First-principles data

formula, symmetry, system, experiment, method, result
InScSe₂Te, R3m, -, -, PBE+D3(BJ), density 5.633 g/cm³; mean distance to the nearest neighbour 2.751 Å; lattice constant a 3.998 Å; lattice constant c 28.45 Å; mean distance from the Sc site to its 6 nearest neighbours 2.753 Å
CuO₈ScW₂, P2, -, -, PBEsol, density 7.425 g/cm³; mean distance to the nearest neighbour 1.896 Å; lattice constant a 4.754 Å; lattice constant b 5.727 Å; lattice constant c 4.963 Å; β of the conventional cell 90.85 °
Ni2AgSn, F-43m, -, -, PBE, density 9.438 g/cm³; mean distance to the nearest neighbour 2.699 Å; lattice constant a 6.232 Å; mean distance from the Ag site to its 8 nearest neighbours 2.699 Å
B2 AgLa, -, (001) plane strained biaxially by -1%, -, PBE, density 7.326 g/cm³; mean distance to the nearest neighbour 3.312 Å; shortest distance from La to its first shell of neighbours 3.312 Å; longest distance from La to its first shell of neighbours 3.312 Å; strain normal to the (001) plane 1.486 %
BaAu2Se2, I4/mmm, -, -, PBE, density 9.202 g/cm³; mean distance to the nearest neighbour 2.934 Å; lattice constant a 4.231 Å; lattice constant c 13.89 Å; mean distance from the Au site to its 4 nearest neighbours 2.818 Å
cubic antiperovskite Ca₃OSn, -, (001) plane strained biaxially by +0.75%, -, PBE, density 3.699 g/cm³; mean distance to the nearest neighbour 2.624 Å; shortest distance from O to its first shell of neighbours 2.409 Å; longest distance from O to its first shell of neighbours 2.437 Å; strain normal to the (001) plane -0.437 %
PbSi5N8, I-4, -, -, PBE, density 5.000 g/cm³; mean distance to the nearest neighbour 1.769 Å; lattice constant a 6.685 Å; lattice constant c 6.831 Å; mean distance from the Pb site to its 4 nearest neighbours 2.073 Å
Br₂FNaSn, P4/mmm, -, -, PBE, density 3.327 g/cm³; mean distance to the nearest neighbour 2.842 Å; lattice constant a 5.936 Å; lattice constant c 4.540 Å; mean distance from the F site to its 2 nearest neighbours 2.270 Å
AuFeTe₂, P3̄m1, -, -, PBE, density 9.748 g/cm³; mean distance to the nearest neighbour 2.707 Å; lattice constant a 4.219 Å; lattice constant c 5.615 Å; mean distance from the Fe site to its 8 nearest neighbours 2.707 Å
Co₂IrSi₆, I4/mmm, -, -, PBE, density 6.450 g/cm³; mean distance to the nearest neighbour 2.337 Å; lattice constant a 3.820 Å; lattice constant c 16.88 Å; mean distance from the Ir site to its 8 nearest neighbours 2.475 Å
As₂IrZn, R3m, -, -, PBEsol, density 7.978 g/cm³; mean distance to the nearest neighbour 2.373 Å; lattice constant a 3.951 Å; lattice constant c 18.82 Å; mean distance from the Ir site to its 4 nearest neighbours 2.369 Å
CO2, P6422, -, "CO2 (dry ice, Pa-3): density = 1560 kg/m³", PBEsol, density 3.020 g/cm³; mean distance to the nearest neighbour 1.388 Å; lattice constant a 4.253 Å; lattice constant c 4.635 Å; mean distance from the C site to its 4 nearest neighbours 1.388 Å